Cl substituting for Si at the Σ11 (113)[1-10] symmetric tilt grain boundary in fluorite CoSi2, areal solute density 1.07 atoms/nm²
functional: DFT (r2SCAN)
remark: not checked against measurements
segregation energy from the same sort of site in bulk CoSi2 (negative if bound) at the most stable site: -1.25 eV